DFT results

DFT-r2SCAN predicts that MgNaPtSn (space group F4̄3m, #216) has an E_form of -0.48 eV per atom.
DFT-r2SCAN gives As₃Ba₄Pd₃ (space group Amm2, #38) an E_form of -1.06 eV per atom.
r2SCAN+rVV10 predicts that AlCuGeSe₄ (space group I4̄, #82) has an E_form of -0.54 eV per atom.
r2SCAN+rVV10 predicts that CaHI (space group P4/nmm, #129) has an E_form of -1.31 eV per atom.
DFT-r2SCAN gives orthorhombic CaF₃K (space group Pnma, #62) an E_form of -3.72 eV per atom.
DFT-r2SCAN predicts that BaF₆Nb (space group R3̄m, #166) has an E_form of -3.66 eV per atom.
DFT-r2SCAN gives CrHg₂O₅ (space group C2/m, #12) an E_form of -1.09 eV per atom.
r2SCAN+rVV10 predicts that Cd₄S₆Si (space group Cc, #9) has an E_form of -0.80 eV per atom.